MAX-phase Ti2AlN by DFT (r2SCAN) => atomic volume 13.1 A^3/atom
monoclinic W2FeSn (P2/m) by DFT (r2SCAN) => formation energy 0.07 eV per atom